When an O atom (bonded to 1 In, 1 Ga and 1 Zn; to 1 In, 2 Ga and 1 Zn without the defect; 2.42 Å from the defect) at an O vacancy (charge +2; the missing O was bonded to 2 In and 1 Zn; nearest metals Zn at 2.4 Å, Zn at 2.8 Å, In at 2.9 Å, Ga at 3.9 Å and Zn at 4.0 Å) in amorphous InGaZnO4 of low density (4.75 g/cm³) is calculated with r2SCAN meta-GGA (remark: such values missed their lab check; a learned potential made the glass; includes a lasting rearrangement of the glass; the sign means little, as η is near 1), the ¹⁷O quadrupolar coupling constant C_Q is 5.47 MHz and the electric field gradient asymmetry parameter is 0.98.